According to r2SCAN meta-GGA, a (11-21)-oriented surface of Nd5Ge3C in P63/mcm has a γ_surf of 0.98 J/m2.
According to HSE06 hybrid DFT, AgCuZnSnTe4 in I-4 has a calculated band-gap energy of 0.62 eV.
According to r2SCAN meta-GGA, Mg36TcIr17 in P4/mmm has an E_f of -0.31 eV atom⁻¹.
According to r²SCAN+rVV10, CaNb2O6 in Pm-3 has a magnetic moment per atom of 0.00 μB per atom.
According to r2SCAN meta-GGA, a (13-3)-oriented surface of Mg2NbN3 in C2/c has an IP of 4.51 eV.
At the r2SCAN meta-GGA level, Pr2Ni2Hg in Cmmm shows a mass per unit volume of 9.02 g/cm³, a decomposition energy (negative if stable) of -22 meV/atom and a DOS at the Fermi level of 0.74 per eV per atom.
According to r²SCAN+rVV10, Y2AlTe in Cmcm has a mass per unit volume of 5.10 g/cm³, a decomposition energy (negative if stable) of -19 meV/atom, an atomisation energy per atom of 4.80 eV atom⁻¹ and a DOS at the Fermi level of 0.60 per eV per atom.
According to r2SCAN meta-GGA, o-zirconium ruthenium phosphide has a mass per unit volume of 8.10 g/cm³, a decomposition energy (negative if stable) of -139 meV/atom, an atomisation energy per atom of 6.34 eV atom⁻¹ and a DOS at the Fermi level of 0.60 per eV per atom.
According to r²SCAN, with HSE06's ε∞, perovskite yttrium chromite has a maximum phonon frequency ω_max at Γ (with NAC) of 732 1/cm.
According to r²SCAN+rVV10, BeGeN2 in Pna21 has a mass per unit volume of 4.95 g/cm³, a decomposition energy (negative if stable) of -177 meV/atom and an atomisation energy per atom of 5.19 eV atom⁻¹.
According to derived from HSE06, and from the study of doping limits (r²SCAN+rVV10, against HSE06's band edges), Cu2ZnGeTe3S in Cm has an energy difference between the n-type and p-type doping limits of 0.58 eV.
At the r2SCAN meta-GGA level, ZrMoN in P4/nmm shows an E_f of -1.27 eV atom⁻¹.
According to r2SCAN meta-GGA, CaLaCd4 in Imm2 has a V/N of 26.9 A^3/atom.
According to r2SCAN meta-GGA, kilchoanite (tricalcium disilicate) has a magnetic moment per atom of 0.00 μB per atom.
At the HSE06 hybrid DFT level, ordered InAs0.25P0.75 in Amm2 shows a calculated minimum direct energy gap of 1.11 eV.
At the r2SCAN meta-GGA level, Sc2ZrO5 in Pnma shows a mass per unit volume of 4.05 g/cm³, a decomposition energy (negative if stable) of 194 meV/atom and an atomisation energy per atom of 7.11 eV atom⁻¹.
At the DFT-LDA level, the (110) surface of LaAg in Pm-3m shows a γ_surf of 0.88 J/m2.
According to r²SCAN+U (on a learned potential's structures, which DFT didn't relax again where its forces were small, with any size correction from that potential's own relaxations), FeB2O4 in P-1 has an Em (H_i, lowest-barrier path) of 0.917 eV.
According to r2SCAN meta-GGA, the (110) surface of Ti4TaIr3 in Im-3m has a γ_surf of 2.31 J/m2.
At the r2SCAN meta-GGA level, the (221) surface of NaTl-type LiZn in Fd-3m shows a γ_surf of 0.83 J/m2.
At the r²SCAN+rVV10 level, a (001)-oriented surface of Ag3BiTe4 in P2/m (remark: perhaps lowered by a distortion) shows a γ_surf of 0.31 J/m2.
At the r2SCAN meta-GGA level, PrAg8Al4 in I4/mmm (remark: 4f moments left out) shows a magnetic moment per atom of 0.00 μB per atom.
At the r2SCAN meta-GGA level, double perovskite Sr2InOsO6 shows an E_f of -2.23 eV atom⁻¹.
At the r²SCAN+rVV10 level, Sc4BSe3 in Cmmm shows a K0 of 94 GPa.
At the HSE06 hybrid DFT level, KTl3Se2 in C2/m shows a calculated band-gap energy of 0.45 eV.
At the r²SCAN+rVV10 level, rhombohedral bismuth ferrite in R3c shows a shear modulus μ of 43 GPa and a modulus of elasticity in tension of 116 GPa.
According to r²SCAN+rVV10, BaMgPb11 in C2/m has a degree of elongation of the equilibrium particle shape of 1.08, a flatness of the equilibrium crystal habit of 1.005, a Wulff area ratio A_{hkl}/A_total for the dominant form of 21 %, a mean surface energy of the equilibrium morphology of 0.48 J/m2, a nanoparticle formation energy (size 5 nm) of -0.011 eV atom⁻¹ and a sphericity of the Wulff shape of 0.96.
According to r²SCAN+rVV10, the beryllium interstitial (Be_{i}) in Cd2ZnSe2S in Cmc21 (remark: with one Zn atom pushed out of its site) has a relaxation volume of one Be interstitial of 3.0 Å³.
According to HSE06 hybrid DFT, Pb2Tb2O7 in Fd-3m (remark: 4f levels left out) has a calculated band-gap energy of 2.32 eV.
According to r2SCAN meta-GGA, Ag8Zn4Sc3MoF28 in Pm has an E_f of -2.53 eV atom⁻¹.
According to r2SCAN meta-GGA, PdAl2 in Fm-3m has a mass per unit volume of 5.18 g/cm³, a decomposition energy (negative if stable) of 39 meV/atom, an atomisation energy per atom of 4.39 eV atom⁻¹ and a DOS at the Fermi level of 0.37 per eV per atom.
According to r²SCAN+rVV10, the (0001) surface of BaLa3Se4 in P63/mmc has a γ_surf of 0.94 J/m2.